First-principles data

r2SCAN meta-GGA run on monoclinic Al4AgMg (No. 12), +2.4% biaxial strain in the (001) plane finished: theoretical band gap = 0.00 eV
vdW-DF3-opt1 run on Cd3Mg3S2Se4 (P3m1) finished: electron effective mass = 0.15 electron masses